According to HSE06@PBE, a two-dimensional (2D) nanosheet of ordered MoSe1.75S0.25 (biaxial strain ε∥ = -1%) (remark: doubtful) has an electron affinity χ of 3.3 eV.